HfTaCSi [R3m]
functional: r²SCAN+rVV10
density of states within about 0.2 eV of the Fermi energy: 0.565 states/eV per atom
average Fermi velocity: 4.544 10⁵ m/s